Cs2TeBrClF4 in P21/c, No. 14
functional: DFT (r2SCAN)
volume per atom: 29.0 Å³ per atom

Hf3N4 in Imma, No. 74, neutral missing N atom
functional: DFT (r2SCAN)
vacancy-induced Δμ_tot: 0.00 Bohr magnetons

Ag8AsP7N16 in P-4, No. 81
functional: r2SCANh
calculated density: 6.41 g/cm³

Sr5Ir4As4Br2F4 in P4/nmm, (001) surface
functional: r2SCAN+rVV10
surface formation energy: 0.20 J/m2

WTeSe in P63mc, No. 186
functional: DFT (r2SCAN)
ion-clamped dielectric constant (r²SCAN): 13.23

Hg2MgTe3 in Cc, No. 9
functional: r2SCAN+rVV10
calculated density: 6.52 g/cm³
energy above the lowest-energy combination of other phases: 13 meV atom⁻¹
E_coh: 2.22 eV per atom

SnHgCs2Se4 in C2/c, No. 15
functional: r2SCAN+rVV10
elongation of the equilibrium crystal shape: 1.01
ECS flatness: 1.32
fractional area of the dominant set of symmetry-equivalent faces on the Wulff polyhedron: 21 %
average surface energy γ_avg of the Wulff particle: 0.27 J/m2
energy of formation of a 5 nm nanocrystal: -0.833 eV per atom
equilibrium morphology sphericity: 0.92

ordered Ge0.5Si0.5Te0.5Se1.5 in P1, No. 1
functional: DFT (r2SCAN)
volume per atom: 29.5 Å³ per atom

ZrUC2 in I41/amd, No. 141
functional: DFT (r2SCAN)
magnetic moment: 0.00 Bohr magnetons per atom

Pb3BiIr4O14 in R-3m, neutral O vacancy, O-rich
functional: DFT (r2SCAN)
E_form: 0.33 eV

Cu3Se2 in P-421m, No. 113
functional: DFT (r2SCAN)
calculated density: 6.69 g/cm³
energy above the lowest-energy combination of other phases: -30 meV atom⁻¹
E_coh: 3.54 eV per atom
DOS at EF: 0.78 per eV per atom
expt.: density 6.604 g/cm³ (umangite, X-ray density)

Al5As3SeS2(010) surface in Pmc21, No. 26
functional: r2SCAN+rVV10
surface formation energy: 0.67 J/m2